DFT results

- pyrite-type PdSe₂: TASK DOS within ~0.4 eV of EF 0.529 states/eV per atom
- rhombohedral Ni₄RuSi₁₀ (#166), Ge atom occupying a Si lattice site (Ge(Si)) (site 4 of 5), 3.33% Ge substitution: DFT-PBEsol DOS within ~0.4 eV of EF 0.269 states/eV per atom
- orthorhombic CuSr₂O₃ (#71), Sc atom occupying a Cu lattice site (Sc(Cu)), 1 out of 5: AM05 (remark: doubtful: the average over energy may be far from the value at the Fermi level itself, and can even change the other way) DOS within ~0.4 eV of EF 0.186 states/eV per atom
- Al4Zr2C5 (R-3m): MS1 DOS within ~0.4 eV of EF 0.138 states/eV per atom
- monoclinic InMg₆Ba₂ (#12), La atom occupying a Ba lattice site (La(Ba)), 1 out of 8: r2SCAN+SOC DOS within ~0.4 eV of EF 0.583 states/eV per atom
- orthorhombic SnAu₅Ag₃ (#44): DFT (LDA) DOS within ~0.4 eV of EF 0.289 states/eV per atom
- trigonal In₃AuRh₂Y₃ (#157), neutral Au on the Rh site (Au(Rh)), 27-site supercell: HISS DOS within ~0.4 eV of EF 0.488 states/eV per atom
- trigonal WHfSi₂C₄ (#156), Al atom occupying a Si lattice site (Al(Si)) (site 1 of 2), 1 out of 8: DFT-HSE06 DOS within ~0.4 eV of EF 0.256 states/eV per atom
- tetragonal Al₅NiPt₂Ru₂ (#123), neutral Al on the Pt site (Al(Pt)), 40-site supercell: DFT-PBEsol DOS within ~0.4 eV of EF 0.397 states/eV per atom
- In6Sn (R-3), Cd substituting for Sn, 1 in 5: DFT-PBEsol DOS within ~0.4 eV of EF 0.510 states/eV per atom
- monoclinic Ni₇Sc₃P₄ (#12), Cu atom occupying a Ni lattice site (Cu(Ni)) (site 2 of 4), 1 out of 14: DFT-PBEsol DOS within ~0.4 eV of EF 0.573 states/eV per atom
- orthorhombic Pt₃Pd₅Ru (#44): DFT-r2SCAN (remark: doubtful) DOS within ~0.4 eV of EF 1.556 states/eV per atom, highest spin moment of any atom 0.001 μ_B, enthalpy of mixing ΔH_mix from the I4/mmm end members RuPt₈ and RuPd₈ 11.88 meV/atom, DOS spin polarization near EF -9.61 %